{"compound": "Ir2S3", "space_group": "Pbcn", "system": "interstitial Ir", "method": "r2SCAN with HSE06 band edges", "acceptor ionization energy (0/-1) [eV]": 1.23, "(0/-1) defect level below the bottom of the conduction band [eV]": 0.55}
{"compound": "MgZnS2 (magnesium zinc sulfide)", "space_group": "No. 115", "system": "Vac_Zn defect", "method": "HSE06", "remark": "further charges may be stable", "(+2/0) defect level above the top of the valence band [eV]": 0.90, "(+2/0) defect level below the bottom of the conduction band [eV]": 2.91, "(0/-2) defect level above the top of the valence band [eV]": 1.54, "(0/-2) defect level below the bottom of the conduction band [eV]": 2.27}
{"compound": "K2HfH6 (potassium hafnium hydride)", "space_group": "No. 189", "system": "Al_Hf defect", "method": "HSE06", "(+3/+1) defect level above the top of the valence band [eV]": 1.05, "(+3/+1) defect level below the bottom of the conduction band [eV]": 3.83, "(+1/-1) defect level above the top of the valence band [eV]": 3.10, "(+1/-1) defect level below the bottom of the conduction band [eV]": 1.78}
{"compound": "Na2HfSi2O7", "space_group": "No. 2", "system": "Hf_Na defect, 2i site at (0.26, 0.15, 0.51)", "method": "HSE06", "(+3/+2) defect level above the top of the valence band [eV]": 4.20, "(+3/+2) defect level below the bottom of the conduction band [eV]": 2.28, "(+2/+1) defect level above the top of the valence band [eV]": 5.03, "(+2/+1) defect level below the bottom of the conduction band [eV]": 1.45, "(+1/0) defect level above the top of the valence band [eV]": 5.54, "donor ionization energy (+1/0) [eV]": 0.94}